Calculated properties

* Mo4Se4TeS3 [No. 8]: PET-OMAD-S+D3(BJ) (machine-learned potential) formation energy -0.78 eV/atom
* GaBP2 [No. 156]: PBEsol formation energy -0.15 eV/atom
* Mo2CoAl [F-43m]: MACE-MPA-0 (machine-learned potential) formation energy -0.05 eV/atom
* Mg2ZrSnO6 [No. 123]: LDA formation energy -2.36 eV/atom
* ordered Sr0.5Ca0.5F2 [No. 123]: r2SCAN+D3(BJ) (remark: doubtful: it includes the strain energy of another functional's geometry) formation energy -4.24 eV/atom
* Co2P2S3Se3 [No. 146]: r2SCAN+rVV10 formation energy -0.30 eV/atom
* W3TaSe6Te2 [No. 187]: MACE-MPA-0 (machine-learned potential) (remark: doubtful: it includes the strain energy of another functional's geometry) formation energy -0.50 eV/atom
* Ba2SrTi3O9 [Cmmm]: PBE formation energy -3.11 eV/atom
* MoReS4 [No. 187]: PBE (remark: doubtful: it includes the strain energy of another functional's geometry) formation energy -0.61 eV/atom
* Ti2S3Se [P3m1]: PBE+D3(BJ) formation energy -1.33 eV/atom
* B2NP [No. 44]: r2SCAN (remark: doubtful: it includes the strain energy of another functional's geometry) formation energy -0.08 eV/atom
* Mn2CoB2O6 [No. 58]: PBE+U formation energy -2.31 eV/atom